Calculated properties

Q: What does r2SCAN meta-GGA give for GaFe3Ge2 (space group P6/mmm, hexagonal) (face: (1 0 0))?
A: The γ_(100) for the most stable termination is 1.21 J/m^2.